{"formula": "SrMgZnAl2", "sg": "I-4m2", "case": "on the lattice of SrMgZnGa2", "xc": "r²SCAN", "e-ph resistivity at 300 K (I ∥ ab) [μΩ·cm]": 14.15, "phonon resistivity ρph parallel to c at T = 300 K [μΩ·cm]": 10.47, "total EPC strength λ": 0.330, "mean free path of electrons at 300 K [nm]": 11.45}